DFT results

Q: What does Meep, on r²SCAN with the gap of HSE06 give for chalcopyrite copper gallium telluride (gap: HSE06, wavelength: 600, pitch: 270, height: 300)?
A: The efficiency of a flat lens's zone at 600 nm is 15.3 %.